DFT results

SrIn2As2 (space group R-3m), on the lattice of SrAl2As2 / vdW-DF3-opt2 / calculated smallest direct gap: 0.218 eV